First-principles data

Ge vacancy near the SiO₂/strained Si₀.₅Ge₀.₅(001) interface (in-plane lattice parameter of Si), 4.9 Å deep in Si₀.₅Ge₀.₅ from interface 2, site coordinated by 2 Ge and 2 Si | HSE06 (remark: one site in one model; not converged with the cell's size; this method missed its lab check) | 0/-1 trap level above the Si₀.₅Ge₀.₅ valence band edge 0.17 eV | CTL (0/-1) depth below the Si₀.₅Ge₀.₅ CBM 0.57 eV | (0/-1) charge transition level above the VBM of amorphous SiO₂ 4.85 eV | Ec − E(0/-1), amorphous SiO₂ 2.62 eV
amorphous HfO2 with 6.7 F per nm², surface O atom (bonded to O and 3 Hf; 4.7 Å below the adsorbate-free surface's top heavy atom; one of 2 alike) beside reacted F2 (split into 2 × F (on Hf)), coverage 0.84 per nm² | r2SCAN on r2SCAN+rVV10 geometries (remark: one small patch, and a learned potential made the glass; the surface is metastable, as it has a lower form; other products may be lower) | ground-state Bader charge of O -0.68 e | range of initial-state O 1s core-level shifts among like atoms (max − min) 0.31 eV